Calculated properties

OsSe$_2$ (osmium selenide) (space group C2/m)
functional: r2SCAN+rVV10
mean Bader charge (Os): 0.49 e
mean Bader charge (Se): -0.24 e

Sc$_6$TeO$_{12}$ (space group R$\bar{3}$)
functional: r2SCAN
mean Bader charge (Sc): 2.12 e
mean Bader charge (Te): 3.47 e
mean Bader charge (O): -1.35 e

TiMn$_2$As$_4$ (titanium manganese arsenide) (space group C2/m)
functional: r2SCAN
mean Bader charge (Ti): 1.47 e
mean Bader charge (Mn): 0.79 e
mean Bader charge (As): -0.76 e

intermetallic YCuAg (space group C2/m)
functional: r2SCAN
mean Bader charge (Y): 1.66 e
mean Bader charge (Cu): -0.80 e
mean Bader charge (Ag): -0.86 e

intermetallic MnFeNiSn (space group F$\bar{4}$3m)
functional: r2SCAN
mean Bader charge (Mn): 0.53 e
mean Bader charge (Fe): -0.15 e
mean Bader charge (Ni): -0.48 e
mean Bader charge (Sn): 0.10 e

KGd(SO$_4$)$_2$ (space group P$\bar{1}$)
functional: r2SCAN
mean Bader charge (K): 0.90 e
mean Bader charge (Gd): 2.34 e
mean Bader charge (S): 4.10 e
mean Bader charge (O): -1.43 e

Nb$_2$TeO$_8$ (space group C2/m)
functional: r2SCAN
mean Bader charge (Nb): 2.83 e
mean Bader charge (Te): 3.62 e
mean Bader charge (O): -1.16 e

Mg14TiCu (space group Amm2)
functional: r2SCAN
mean Bader charge (Mg): 0.62 e
mean Bader charge (Ti): -3.71 e
mean Bader charge (Cu): -3.69 e

intermetallic YCuGa$_2$ (space group Cmcm)
functional: r2SCAN
mean Bader charge (Y): 1.60 e
mean Bader charge (Cu): -0.62 e
mean Bader charge (Ga): -0.49 e

Sr$_2$Rh$_4$BiSb$_3$ (strontium rhodium bismuth antimonide) (space group P$\bar{4}$m2)
functional: r2SCAN
mean Bader charge (Sr): 1.42 e
mean Bader charge (Rh): -0.75 e
mean Bader charge (Bi): 0.16 e
mean Bader charge (Sb): 0.00 e

AlPoCl (space group Pnnm)
functional: r2SCAN+rVV10
mean Bader charge (Al): 1.99 e
mean Bader charge (Po): -1.13 e
mean Bader charge (Cl): -0.85 e

intermetallic Sc$_3$Ni$_2$PdGa$_3$ (space group P$\bar{6}$2m)
functional: r2SCAN
mean Bader charge (Sc): 1.55 e
mean Bader charge (Ni): -1.22 e
mean Bader charge (Pd): -1.10 e
mean Bader charge (Ga): -0.37 e

C$_{24}$H$_{16}$Cu$_2$FeI$_4$N$_8$ (space group P$\bar{1}$)
functional: r2SCAN+rVV10
mean Bader charge (Cu): 0.65 e
mean Bader charge (Fe): 1.40 e
mean Bader charge (C): 0.25 e
mean Bader charge (N): -1.37 e
mean Bader charge (H): 0.10 e
mean Bader charge (I): 0.15 e

La3Rh8Bi (space group R3m)
functional: r2SCAN
mean Bader charge (La): 1.40 e
mean Bader charge (Rh): -0.57 e
mean Bader charge (Bi): 0.35 e

Li$_2$P$_3$ (lithium phosphide) (space group C2/m)
functional: r2SCAN
mean Bader charge (Li): 0.87 e
mean Bader charge (P): -0.58 e

intermetallic CaNi$_3$ (space group R$\bar{3}$m)
functional: r2SCAN
mean Bader charge (Ca): 1.29 e
mean Bader charge (Ni): -0.43 e